Simulation summary

| Compound | Space group | Theory | Remark | Maximum zone-center phonon frequency (no LO-TO splitting) [cm⁻¹] |
|---|---|---|---|---|
| Pd₄Cu₅ | Immm, orthorhombic | r2SCAN meta-GGA | without LO-TO splitting | 240 |